r2SCAN meta-GGA gives Sc₄PdZn₂Ga (R3̄m) an unscreened Drude plasma energy of 3.85 eV, a lowest plasmon energy ħω_pl of 13.63 eV, a fraction of incident sunlight absorbed by an opaque specimen of 47 %, a fraction of daylight transmitted by a 10-nm-thick film of 34 %, an energy width ΔE of the hyperbolic window of 0.00 eV and an average interband dielectric loss factor ε″ over the 800–2500 nm band of 24.

r2SCAN meta-GGA predicts that Y5Ta2O12 (C2/m) has an unscreened Drude plasma energy of 1.70 eV, a lowest bare plasma energy over all polarisations of 0.03 eV, a lowest plasmon energy ħω_pl of 1.40 eV, an interband absorption onset energy of 5.25 eV, a width of the transparent window on the high-energy side of the plasmon of 3.85 eV and a fraction of incident sunlight absorbed by an opaque specimen of 82 %.

r2SCAN meta-GGA predicts that ordered Ba₀.₅Ca₀.₅PtGa₂ (Amm2) has an unscreened Drude plasma energy of 3.92 eV, a lowest bare plasma energy over all polarisations of 3.56 eV, a lowest plasmon energy ħω_pl of 12.41 eV, a negative of the ratio of the real to the imaginary part of the permittivity at 633 nm of 0.37, a fraction of incident sunlight absorbed by an opaque specimen of 42 % and a fraction of daylight transmitted by a 10-nm-thick film of 33 %.

r2SCAN meta-GGA gives YRhGa3Ge (I4mm) an unscreened Drude plasma energy of 4.03 eV, a lowest bare plasma energy over all polarisations of 2.49 eV, a lowest plasmon energy ħω_pl of 14.98 eV, a fraction of incident sunlight absorbed by an opaque specimen of 41 %, a fraction of daylight transmitted by a 10-nm-thick film of 19 % and an energy width ΔE of the hyperbolic window of 0.00 eV.

r2SCAN meta-GGA predicts that Hf3Rh2PdGaAl2 (Amm2) has an unscreened Drude plasma energy of 3.24 eV, a lowest bare plasma energy over all polarisations of 1.74 eV, a lowest plasmon energy ħω_pl of 17.15 eV, a fraction of incident sunlight absorbed by an opaque specimen of 45 %, a fraction of daylight transmitted by a 10-nm-thick film of 19 % and an energy width ΔE of the hyperbolic window of 0.30 eV.

r2SCAN meta-GGA gives Sr₂Pd₄CuSb₃ (P4̄m2) an unscreened Drude plasma energy of 4.21 eV, a lowest bare plasma energy over all polarisations of 3.45 eV, a lowest plasmon energy ħω_pl of 12.56 eV, a negative of the ratio of the real to the imaginary part of the permittivity at 633 nm of 0.26, a fraction of incident sunlight absorbed by an opaque specimen of 45 % and a fraction of daylight transmitted by a 10-nm-thick film of 43 %.

r2SCAN meta-GGA predicts that Fe₆ZnGe (P6̄m2) has an unscreened Drude plasma energy of 4.36 eV, a lowest bare plasma energy over all polarisations of 3.82 eV, a lowest plasmon energy ħω_pl of 17.03 eV, a negative of the ratio of the real to the imaginary part of the permittivity at 633 nm of 0.09, a fraction of incident sunlight absorbed by an opaque specimen of 39 % and a fraction of daylight transmitted by a 10-nm-thick film of 21 %.

r2SCAN meta-GGA gives MoPd2Cu (P4/mmm) an unscreened Drude plasma energy of 6.17 eV, a lowest bare plasma energy over all polarisations of 5.62 eV, a lowest plasmon energy ħω_pl of 9.84 eV, a fraction of incident sunlight absorbed by an opaque specimen of 33 %, a fraction of daylight transmitted by a 10-nm-thick film of 14 % and an energy width ΔE of the hyperbolic window of 0.00 eV.

r2SCAN meta-GGA gives BaSr₃Ni (Pm3̄m) an unscreened Drude plasma energy of 2.57 eV, a lowest plasmon energy ħω_pl of 4.90 eV, a width of the transparent window on the high-energy side of the plasmon of 0.00 eV, a negative of the ratio of the real to the imaginary part of the permittivity at 633 nm of 0.29, a fraction of incident sunlight absorbed by an opaque specimen of 45 % and a fraction of daylight transmitted by a 10-nm-thick film of 42 %.

r2SCAN meta-GGA gives LaRhAuSi₂ (I4̄m2) an unscreened Drude plasma energy of 4.60 eV, a lowest bare plasma energy over all polarisations of 4.04 eV, a lowest plasmon energy ħω_pl of 14.82 eV, a fraction of incident sunlight absorbed by an opaque specimen of 44 %, a fraction of daylight transmitted by a 10-nm-thick film of 34 % and an energy width ΔE of the hyperbolic window of 0.00 eV.

r2SCAN meta-GGA predicts that Mg₂Ag₃Ga₈ (C2/m) has an unscreened Drude plasma energy of 5.36 eV, a lowest bare plasma energy over all polarisations of 4.56 eV, a lowest plasmon energy ħω_pl of 12.48 eV, a negative of the ratio of the real to the imaginary part of the permittivity at 633 nm of 0.65, a fraction of incident sunlight absorbed by an opaque specimen of 24 % and a fraction of daylight transmitted by a 10-nm-thick film of 14 %.

r2SCAN meta-GGA predicts that B2 ZrRh has an unscreened Drude plasma energy of 6.95 eV, a lowest plasmon energy ħω_pl of 11.36 eV, a negative of the ratio of the real to the imaginary part of the permittivity at 633 nm of 0.24, a fraction of incident sunlight absorbed by an opaque specimen of 39 %, a fraction of daylight transmitted by a 10-nm-thick film of 45 % and an average interband dielectric loss factor ε″ over the 800–2500 nm band of 20.

r2SCAN meta-GGA gives VNi₃Al₂ (P4/mmm) an unscreened Drude plasma energy of 3.98 eV, a lowest bare plasma energy over all polarisations of 3.30 eV, a lowest plasmon energy ħω_pl of 17.78 eV, a fraction of incident sunlight absorbed by an opaque specimen of 44 %, a fraction of daylight transmitted by a 10-nm-thick film of 28 % and an energy width ΔE of the hyperbolic window of 0.00 eV.

r2SCAN meta-GGA gives Ag₆AuSb (P1̄) an unscreened Drude plasma energy of 4.79 eV, a lowest bare plasma energy over all polarisations of 4.53 eV, a negative of the ratio of the real to the imaginary part of the permittivity at 633 nm of 0.79, a fraction of incident sunlight absorbed by an opaque specimen of 32 %, a fraction of daylight transmitted by a 10-nm-thick film of 24 % and an energy width ΔE of the hyperbolic window of 0.00 eV.

r2SCAN meta-GGA predicts that Sc₄RhZn (F4̄3m) has an unscreened Drude plasma energy of 1.22 eV, a lowest plasmon energy ħω_pl of 12.63 eV, a fraction of incident sunlight absorbed by an opaque specimen of 42 %, a fraction of daylight transmitted by a 10-nm-thick film of 20 % and an average interband dielectric loss factor ε″ over the 800–2500 nm band of 39.

r²SCAN+rVV10 gives ZrTeS (Pm) an unscreened Drude plasma energy of 2.93 eV, a lowest bare plasma energy over all polarisations of 0.69 eV, a lowest plasmon energy ħω_pl of 18.69 eV, a fraction of incident sunlight absorbed by an opaque specimen of 61 %, a fraction of daylight transmitted by a 10-nm-thick film of 40 % and an energy width ΔE of the hyperbolic window of 0.76 eV.

r2SCAN meta-GGA gives Ca₃Au₂Zn₃ (Cmcm) an unscreened Drude plasma energy of 3.64 eV, a lowest bare plasma energy over all polarisations of 2.32 eV, a lowest plasmon energy ħω_pl of 11.22 eV, a negative of the ratio of the real to the imaginary part of the permittivity at 633 nm of 0.73, a fraction of incident sunlight absorbed by an opaque specimen of 30 % and a fraction of daylight transmitted by a 10-nm-thick film of 35 %.

r2SCAN meta-GGA predicts that Ba₂Mg₁₅Ag₂ (R3̄m) has an unscreened Drude plasma energy of 3.64 eV, a lowest bare plasma energy over all polarisations of 3.10 eV, a lowest plasmon energy ħω_pl of 9.55 eV, a negative of the ratio of the real to the imaginary part of the permittivity at 633 nm of 1.1, a fraction of incident sunlight absorbed by an opaque specimen of 24 % and a fraction of daylight transmitted by a 10-nm-thick film of 27 %.

r2SCAN meta-GGA predicts that Y5Ag4Zn (P4/mmm) has an unscreened Drude plasma energy of 4.20 eV, a lowest bare plasma energy over all polarisations of 3.76 eV, a lowest plasmon energy ħω_pl of 11.56 eV, a negative of the ratio of the real to the imaginary part of the permittivity at 633 nm of 0.43, a fraction of incident sunlight absorbed by an opaque specimen of 41 % and a fraction of daylight transmitted by a 10-nm-thick film of 46 %.

r2SCAN meta-GGA gives Ti₆Nb₅Pt (Immm) an unscreened Drude plasma energy of 4.13 eV, a lowest bare plasma energy over all polarisations of 3.65 eV, a lowest plasmon energy ħω_pl of 10.77 eV, a negative of the ratio of the real to the imaginary part of the permittivity at 633 nm of 0.27, a fraction of incident sunlight absorbed by an opaque specimen of 33 % and a fraction of daylight transmitted by a 10-nm-thick film of 21 %.

r2SCAN meta-GGA gives CaPd₄Ga₈ (I4/mmm) an unscreened Drude plasma energy of 4.71 eV, a lowest bare plasma energy over all polarisations of 3.91 eV, a lowest plasmon energy ħω_pl of 14.36 eV, a negative of the ratio of the real to the imaginary part of the permittivity at 633 nm of 0.18, a fraction of incident sunlight absorbed by an opaque specimen of 36 % and a fraction of daylight transmitted by a 10-nm-thick film of 19 %.

r2SCAN meta-GGA gives platinum (Pt) an unscreened Drude plasma energy of 8.86 eV, a negative of the ratio of the real to the imaginary part of the permittivity at 633 nm of 1.2, a fraction of incident sunlight absorbed by an opaque specimen of 19 %, a fraction of daylight transmitted by a 10-nm-thick film of 17 % and an average interband dielectric loss factor ε″ over the 800–2500 nm band of 53. Experiment gives it a plasma energy of 5.15 eV (fcc, optical).

r2SCAN meta-GGA predicts that Zr₆RhBi (Pm3̄) has an unscreened Drude plasma energy of 3.04 eV, a lowest plasmon energy ħω_pl of 16.47 eV, a negative of the ratio of the real to the imaginary part of the permittivity at 633 nm of 0.59, a fraction of incident sunlight absorbed by an opaque specimen of 34 %, a fraction of daylight transmitted by a 10-nm-thick film of 23 % and an average interband dielectric loss factor ε″ over the 800–2500 nm band of 56.

r2SCAN meta-GGA predicts that Ni3Zn2In (P4/mmm) has an unscreened Drude plasma energy of 5.79 eV, a lowest bare plasma energy over all polarisations of 5.70 eV, a lowest plasmon energy ħω_pl of 13.33 eV, a negative of the ratio of the real to the imaginary part of the permittivity at 633 nm of 0.59, a fraction of incident sunlight absorbed by an opaque specimen of 40 % and a fraction of daylight transmitted by a 10-nm-thick film of 43 %.